Computed values

NaMo2(PO4)3 (#5) was studied in r2SCAN+U, where its theoretical density equals 3.44 g/cc.
alpha-Hg3S2Cl2 (I213) was studied in r2SCAN+rVV10, where its theoretical density equals 6.85 g/cc. In experiments on it, the density is 6.89 g/cm³ (corderoite (α), cubic).
Within r2SCAN, austenite (iron) is found to have a theoretical density of 7.64 g/cc. As measured, it has a density of 7.65 g/cm³ (γ, fcc, high-temperature phase).
Within r2SCAN, Sc(TeO3)F (#52) is found to have a theoretical density of 4.48 g/cc.
Within r2SCAN+U, Sr2AlV11O22 (Amm2) is found to have a theoretical density of 4.87 g/cc.
SnV6O12 (#148) was studied in r2SCAN+U, where its theoretical density equals 5.36 g/cc.
AgIn4 (#87) was studied in r2SCAN, where its theoretical density equals 7.90 g/cc.
Within r2SCAN, Mn3Co (#63) is found to have a theoretical density of 7.21 g/cc.
Tb5Tl3 (#193) was studied in r2SCAN, where its theoretical density equals 9.96 g/cc.
BiP2O7 (#4) was studied in r2SCAN, where its theoretical density equals 4.19 g/cc.
Within r2SCAN+rVV10, C10H8Br2CdN2 (#15) is found to have a theoretical density of 2.57 g/cc.
Within r2SCAN, V3GaCN (P-3m1) is found to have a theoretical density of 6.32 g/cc.